the reaction acac* + CH3OH* → Hacac* + CH3O* on Rh(100), Hacac: acetylacetone (enol), acac: acetylacetonate | RPBE//rev-vdW-DF2 (remark: not checked against measurements) | reaction energy at infinite separation of the adsorbed species: -0.12 eV
Ni(N,N,N',N'-tetramethylethylenediamine)Cl2* + Zn* → Ni(N,N,N',N'-tetramethylethylenediamine)Cl* + ZnCl* on Ni(111), tmeda: tetramethylethylenediamine | RPBE//rev-vdW-DF2 (remark: this method puts whole depositions too far uphill) | reaction energy at infinite separation of the adsorbed species: -1.22 eV
Ta(CH3)2(NH)Cl* → Ta(CH3)(NH)Cl* + CH3* on the N-terminated ε-TaN(10-11) surface | r2SCAN+rVV10//rev-vdW-DF2 (remark: this method puts whole depositions too far uphill) | reaction energy at infinite separation of the adsorbed species: -0.63 eV
CCHCHCC* → CHCC* + CHC* on Si-terminated Mo5Si3(110) | r2SCAN+rVV10//rev-vdW-DF2 (remark: not checked against measurements) | reaction energy at infinite separation of the adsorbed species: 0.67 eV
reaction Al(Me-amd)(CH3)2* → Al(CH3)2* + Me-amd* on Al/Cu-terminated θ-CuAl2(101), Me-amd: N,N'-dimethylacetamidinate | optB88-vdW//rev-vdW-DF2 (remark: this method puts whole depositions too far uphill) | reaction energy at infinite separation of the adsorbed species: 0.22 eV
bare β-Si3N4(0001) slab, etch step *NH2 + *NH → *N + NH3(g) (NH3 forming from NH2 and a neighbouring NH; once the site has reacted with 3 HBr), 1.50 nm² surface cell | r2SCAN+rVV10 (remark: not checked against measurements; the initial surface may have a lower form; the surface is metastable, as it has a lower form) | reaction energy to separated products: 1.73 eV | ΔE_r with products still adsorbed: -0.37 eV
acac* + HI* → Hacac* + I* over Cu(111), Hacac: acetylacetone (enol), acac: acetylacetonate | rev-vdW-DF2 (remark: not checked against measurements) | reaction energy at infinite separation of the adsorbed species: -1.69 eV
a-InGaZnO4, reaction Ga-O + HBr → Ga-Br + H-O of one molecule with one Ga-O bond, one site chosen for a low-lying TS, bond length 1.87 Å, attacked Ga neighbors: 5 O, leaving O neighbors: 2 Ga + 1 Zn, angles to the bond: 115°, 123° | PBE0-D3(BJ) on r2SCAN+rVV10 geometries (remark: the same calculation in r2SCAN+rVV10 missed its lab check on reaction energies; a learned potential made the glass; other bonds change too; the search is unsure in glasses with a metal; the molecule falls apart with no barrier; the attacked bond doesn't fully break; includes a lasting rearrangement of the glass) | reaction energy relative to the gas-phase molecule and the pristine glass (negative = exothermic): -0.49 eV
bare Ta(110), reaction NMe2* → MeN=CH2* + H* (ligand's decomposition on a metal; following HNMe2 → NMe2* + H), 1.23 nm² cell | rev-vdW-DF2//r2SCAN+rVV10 (remark: not checked against measurements; other bonds change too; the starting surface has a lower form) | net energy change on reaction, ΔE: -2.58 eV
surface reaction ZrBr4* + H* → ZrBr3* + HBr* on D0₂₃-structured ZrAl3(110) terminated by Al | rev-vdW-DF2 (remark: this method puts whole depositions too far uphill) | reaction energy at infinite separation of the adsorbed species: 2.23 eV
diamond(111) with H covering the rest of the surface, reaction SiH3* → SiH2* + H* (decomposition of an adsorbed fragment; the group's H moves to a surface C atom that is two bonds from its site) at two neighbouring top atoms (C-SiH3 and bare C), 0.88 nm² supercell | HSE06-D3(BJ)//r2SCAN+rVV10 with a CCSD(T) cluster correction (remark: not checked against measurements) | ΔE_rxn (product minus reactant energy): -0.51 eV
the reaction AlCpCl* → Al(Cp)* + Cl* on Al-terminated NiAl(100) | rev-vdW-DF2 (remark: this method puts whole depositions too far uphill; an adsorbate's ring lies on the surface, and has nearly left its metal) | reaction energy at infinite separation of the adsorbed species: -0.12 eV
ring-opening step cyclo[CCCHCHCH]* -> CCHCHCHC* on the Pt(111) surface | r2SCAN+rVV10//rev-vdW-DF2 (remark: not checked against measurements) | reaction energy at infinite separation of the adsorbed species: -1.52 eV
reaction AlH2(iPr-amd)* → AlH(iPr-amd)* + H* on Al/Cu-terminated η2-CuAl(001) (axes b < c < a), iPr-amd: N,N'-diisopropylacetamidinate | optB88-vdW//rev-vdW-DF2 (remark: this method puts whole depositions too far uphill) | reaction energy at infinite separation of the adsorbed species: -0.22 eV
otherwise Cl-covered Ge(001)-2×1, reaction GeH2(g) → GeH2* (addition to dangling bonds; the Ge atom bridges the two sites) at the two atoms of one dimer (bare Ge and bare Ge), 2.56 nm² cell | HSE06-D3(BJ)//r2SCAN+rVV10 with a ωB97M-V cluster correction (remark: not checked against measurements) | reaction energy relative to the separated reactants: -2.48 eV
reaction Ti(CH3CH(CH3)O)* → Ti(CH3C(CH3)O)* + H* on Si/Ti-terminated Ti5Si3(0001) | r2SCAN+rVV10//rev-vdW-DF2 (remark: this method puts whole depositions too far uphill; run without spin, with rev-vdW-DF2's change with spin added; the program warned about an electronic state) | reaction energy at infinite separation of the adsorbed species: -1.07 eV